Formula & Symmetry & Method & Remark & ΔH$_{mix}$ relative to Ga$_2$Al$_5$P$_7$ (Imm2) and Ga$_2$In$_5$P$_7$ (Imm2) [meV per atom] \\
\hline
Ga$_2$Al$_2$In$_3$P$_7$ & No. 44 & r²SCAN+D4 & doubtful: it includes the strain energy of another functional's geometry & 1.607 \\